DFT results

DFT (r2SCAN) gives Al4 Ca1 Ir2 (space group #62) an iridium 5d occupation number per atom of 8.3, an iridium 5d band centre (filled states only, Fermi level at zero) of -2.96 eV, an aluminum 3p occupation number per atom of 2.1 and an aluminum 3p band centre (filled states only, Fermi level at zero) of -3.48 eV.

r²SCAN+U gives TlMnF₄·H₂O (space group #15) a thallium 6s occupation number per atom of 1.9, an occupied Tl 6s band center relative to the valence band maximum of -2.41 eV, a thallium 6p occupation number per atom of 0.4, an occupied Tl 6p band center relative to the valence band maximum of -3.77 eV, a manganese 3d occupation number per atom of 4.8 and an occupied Mn 3d band center relative to the valence band maximum of -3.67 eV.

DFT (r2SCAN) predicts that Au2 In1 Pd6 (space group #12) has a palladium 4d occupation number per atom of 9.4, a palladium 4d band centre (filled states only, Fermi level at zero) of -2.28 eV, a gold 5d occupation number per atom of 9.7, a gold 5d band centre (filled states only, Fermi level at zero) of -4.18 eV, an indium 5s occupation number per atom of 1.1 and an indium 5s band centre (filled states only, Fermi level at zero) of -6.37 eV.

DFT (r2SCAN) gives Ag5 Mg6 Pt1 (space group #65) a platinum 5d occupation number per atom of 9.5, a platinum 5d band centre (filled states only, Fermi level at zero) of -3.16 eV, a silver 4d occupation number per atom of 9.9 and a silver 4d band centre (filled states only, Fermi level at zero) of -5.40 eV.

DFT (r2SCAN) gives CuAl(SO4)2 (space group C2/m) a copper 3d occupation number per atom of 9.7, an occupied Cu 3d band center relative to the valence band maximum of -0.43 eV, an aluminum 3p occupation number per atom of 0.6, an occupied Al 3p band center relative to the valence band maximum of -8.77 eV, a sulfur 3p occupation number per atom of 1.2 and an occupied S 3p band center relative to the valence band maximum of -9.23 eV.

r²SCAN+U gives Cr1 Mn2 O24 P6 Ti3 (space group #146) a manganese 3d occupation number per atom of 5.1, an occupied Mn 3d band center relative to the valence band maximum of -4.01 eV, a chromium 3d occupation number per atom of 4.0, an occupied Cr 3d band center relative to the valence band maximum of -4.02 eV, a titanium 3d occupation number per atom of 1.9 and an occupied Ti 3d band center relative to the valence band maximum of -5.66 eV.

r²SCAN+rVV10 predicts that Au4 Ba2 Sb3 Sn1 (space group #115) has a tin 5p occupation number per atom of 3.0, a tin 5p band centre (filled states only, Fermi level at zero) of -3.07 eV, an antimony 5s occupation number per atom of 1.8, an antimony 5s band centre (filled states only, Fermi level at zero) of -9.62 eV, an antimony 5p occupation number per atom of 3.9 and an antimony 5p band centre (filled states only, Fermi level at zero) of -3.30 eV.

DFT (r2SCAN) predicts that Ge1 Pd2 Sn1 (space group #31) has a germanium 4s occupation number per atom of 1.5, a germanium 4s band centre (filled states only, Fermi level at zero) of -8.83 eV, a germanium 4p occupation number per atom of 2.6 and a germanium 4p band centre (filled states only, Fermi level at zero) of -3.82 eV.

DFT (r2SCAN) predicts that Ag1 S3 Sc1 Sn1 (space group #62) has a sulfur 3p occupation number per atom of 4.8 and an occupied S 3p band center relative to the valence band maximum of -2.83 eV.

DFT (r2SCAN) gives F6 Pd1 Sc1 (space group #2) a palladium 4d occupation number per atom of 7.8, an occupied Pd 4d band center relative to the valence band maximum of -3.00 eV, a scandium 3d occupation number per atom of 1.0, an occupied Sc 3d band center relative to the valence band maximum of -4.22 eV, a fluorine 2p occupation number per atom of 5.6 and an occupied F 2p band center relative to the valence band maximum of -3.76 eV.

r²SCAN+rVV10 gives Bi2 Ca3 F1 (space group #62) a bismuth 6s occupation number per atom of 1.8, a bismuth 6s band centre (filled states only, Fermi level at zero) of -10.31 eV, a bismuth 6p occupation number per atom of 4.7, a bismuth 6p band centre (filled states only, Fermi level at zero) of -1.65 eV, a fluorine 2p occupation number per atom of 5.8 and a fluorine 2p band centre (filled states only, Fermi level at zero) of -6.94 eV.

r²SCAN+rVV10 predicts that Rb4CuAuP2 (space group C2/m) has a rubidium 4p occupation number per atom of 6.0, an occupied Rb 4p band center relative to the valence band maximum of -12.39 eV, a copper 3d occupation number per atom of 9.8, an occupied Cu 3d band center relative to the valence band maximum of -2.15 eV, a gold 5d occupation number per atom of 9.7 and an occupied Au 5d band center relative to the valence band maximum of -4.13 eV.

DFT (r2SCAN) gives La2AgAu4Si3 (space group P-4m2) a lanthanum 5d occupation number per atom of 2.2, a lanthanum 5d band centre (filled states only, Fermi level at zero) of -2.80 eV, a lanthanum 4f occupation number per atom of 0.2, a lanthanum 4f band centre (filled states only, Fermi level at zero) of -2.13 eV, a silver 4d occupation number per atom of 9.8 and a silver 4d band centre (filled states only, Fermi level at zero) of -5.03 eV.

DFT (r2SCAN) predicts that Au1 Ca1 Y1 Zn1 (space group #216) has an yttrium 4d occupation number per atom of 2.5, an yttrium 4d band centre (filled states only, Fermi level at zero) of -1.94 eV, a gold 5d occupation number per atom of 9.7, a gold 5d band centre (filled states only, Fermi level at zero) of -4.79 eV, a zinc 3d occupation number per atom of 10 and a zinc 3d band centre (filled states only, Fermi level at zero) of -7.30 eV.

DFT (r2SCAN) predicts that Bi1 Se1 Ti2 (space group #14) has a titanium 3d occupation number per atom of 3.0, a titanium 3d band centre (filled states only, Fermi level at zero) of -1.80 eV, a bismuth 6s occupation number per atom of 1.7, a bismuth 6s band centre (filled states only, Fermi level at zero) of -11.24 eV, a bismuth 6p occupation number per atom of 3.7 and a bismuth 6p band centre (filled states only, Fermi level at zero) of -2.78 eV.

r²SCAN+rVV10 gives La1 Rb1 Se4 (space group #125) a rubidium 4p occupation number per atom of 6.0, an occupied Rb 4p band center relative to the valence band maximum of -11.06 eV, a lanthanum 5d occupation number per atom of 1.8, a lanthanum 4f occupation number per atom of 0.2, an occupied La 4f band center relative to the valence band maximum of -1.65 eV and a selenium 4p occupation number per atom of 4.5.

r²SCAN+rVV10 predicts that C₂₀H₁₈F₈I₂N₄O₂ (space group #2) has a carbon 2p occupation number per atom of 2.5, an occupied C 2p band center relative to the valence band maximum of -5.08 eV, a hydrogen 1s occupation number per atom of 0.7, an occupied H 1s band center relative to the valence band maximum of -5.29 eV, an oxygen 2p occupation number per atom of 4.7 and an occupied O 2p band center relative to the valence band maximum of -2.40 eV.

r²SCAN+rVV10 gives Cs2SnAs2S6 (space group P-3m1) a cesium 5p occupation number per atom of 6.0, an occupied Cs 5p band center relative to the valence band maximum of -7.89 eV, a tin 5s occupation number per atom of 1.2, an occupied Sn 5s band center relative to the valence band maximum of -8.14 eV, a tin 5p occupation number per atom of 2.0 and an arsenic 4s occupation number per atom of 1.7.

DFT (r2SCAN) gives Al2 La2 Y1 (space group #71) a lanthanum 5d occupation number per atom of 2.5, a lanthanum 5d band centre (filled states only, Fermi level at zero) of -1.46 eV, a lanthanum 4f occupation number per atom of 0.1, a lanthanum 4f band centre (filled states only, Fermi level at zero) of -0.96 eV, an yttrium 4d occupation number per atom of 1.8 and an yttrium 4d band centre (filled states only, Fermi level at zero) of -1.30 eV.

DFT (r2SCAN) predicts that Ca1 Ga2 Ir2 (space group #139) has an iridium 5d occupation number per atom of 8.2, an iridium 5d band centre (filled states only, Fermi level at zero) of -2.49 eV, a gallium 4s occupation number per atom of 1.2, a gallium 4s band centre (filled states only, Fermi level at zero) of -7.18 eV, a gallium 4p occupation number per atom of 2.4 and a gallium 4p band centre (filled states only, Fermi level at zero) of -3.28 eV.

r²SCAN+rVV10 predicts that Cl5 Cu1 In1 K1 (space group #15) has a potassium 3p occupation number per atom of 6.0, an occupied K 3p band center relative to the valence band maximum of -13.24 eV, a copper 3d occupation number per atom of 9.8, an occupied Cu 3d band center relative to the valence band maximum of -0.50 eV, an indium 5s occupation number per atom of 0.9 and an occupied In 5s band center relative to the valence band maximum of -7.97 eV.

DFT (r2SCAN) gives Ca1 Ga3 In1 (space group #31) an indium 5s occupation number per atom of 1.1, an indium 5s band centre (filled states only, Fermi level at zero) of -5.88 eV, an indium 5p occupation number per atom of 2.2, an indium 5p band centre (filled states only, Fermi level at zero) of -2.96 eV, a gallium 4s occupation number per atom of 1.1 and a gallium 4s band centre (filled states only, Fermi level at zero) of -6.33 eV.

DFT (r2SCAN) predicts that Zr4TiIn3 (space group I4/mmm) has an indium 5p occupation number per atom of 2.4 and an indium 5p band centre (filled states only, Fermi level at zero) of -2.51 eV.

r²SCAN+rVV10 gives Ag1 Ba1 Se2 (space group #123) a silver 4d occupation number per atom of 9.7, a silver 4d band centre (filled states only, Fermi level at zero) of -4.11 eV, a barium 5p occupation number per atom of 6.0, a barium 5p band centre (filled states only, Fermi level at zero) of -12.31 eV, a selenium 4p occupation number per atom of 5.1 and a selenium 4p band centre (filled states only, Fermi level at zero) of -1.80 eV.

DFT (r2SCAN) gives As1 La1 Pd2 Sb1 (space group #129) an antimony 5s occupation number per atom of 1.5, an antimony 5s band centre (filled states only, Fermi level at zero) of -10.10 eV, an antimony 5p occupation number per atom of 3.5, an antimony 5p band centre (filled states only, Fermi level at zero) of -3.47 eV, an arsenic 4s occupation number per atom of 1.6 and an arsenic 4s band centre (filled states only, Fermi level at zero) of -11.39 eV.

DFT (r2SCAN) gives LiInSiF6 (space group P312) an indium 5s occupation number per atom of 1.9, an occupied In 5s band center relative to the valence band maximum of -0.74 eV, an indium 5p occupation number per atom of 0.3, an occupied In 5p band center relative to the valence band maximum of -4.75 eV, a silicon 3p occupation number per atom of 0.7 and an occupied Si 3p band center relative to the valence band maximum of -6.56 eV.

r²SCAN+rVV10 predicts that C₁₆H₁₆N₂O₄Se (space group #15) has a nitrogen 2p occupation number per atom of 3.5, an occupied N 2p band center relative to the valence band maximum of -5.01 eV, a selenium 4p occupation number per atom of 3.9 and an occupied Se 4p band center relative to the valence band maximum of -1.96 eV.

r²SCAN+rVV10 predicts that C₁₆H₂₈N₂O₁₆S₂ (space group #2) has a carbon 2p occupation number per atom of 2.7, an occupied C 2p band center relative to the valence band maximum of -5.14 eV, a hydrogen 1s occupation number per atom of 0.5, an occupied H 1s band center relative to the valence band maximum of -6.75 eV, an oxygen 2p occupation number per atom of 4.8 and an occupied O 2p band center relative to the valence band maximum of -3.94 eV.

DFT (r2SCAN) gives Co1 Ga1 Ni1 Zn1 (space group #216) a gallium 4s occupation number per atom of 1.3, a gallium 4s band centre (filled states only, Fermi level at zero) of -7.63 eV, a gallium 4p occupation number per atom of 2.9 and a gallium 4p band centre (filled states only, Fermi level at zero) of -4.14 eV.

DFT (r2SCAN) predicts that Fe1 La1 Y2 (space group #62) has a lanthanum 5d occupation number per atom of 2.6, a lanthanum 5d band centre (filled states only, Fermi level at zero) of -1.43 eV, a lanthanum 4f occupation number per atom of 0.2, a lanthanum 4f band centre (filled states only, Fermi level at zero) of -1.16 eV, an yttrium 4d occupation number per atom of 2.0 and an yttrium 4d band centre (filled states only, Fermi level at zero) of -1.15 eV.

DFT (r2SCAN) gives K5 O1 Tl3 (space group #63) a potassium 3p occupation number per atom of 5.9, an occupied K 3p band center relative to the valence band maximum of -15.24 eV, a thallium 6s occupation number per atom of 1.5, an occupied Tl 6s band center relative to the valence band maximum of -5.82 eV, a thallium 6p occupation number per atom of 2.0 and an occupied Tl 6p band center relative to the valence band maximum of -1.35 eV.

r²SCAN+rVV10 gives C₈H₉NO₆ (space group #7) a nitrogen 2p occupation number per atom of 3.5 and an occupied N 2p band center relative to the valence band maximum of -6.64 eV.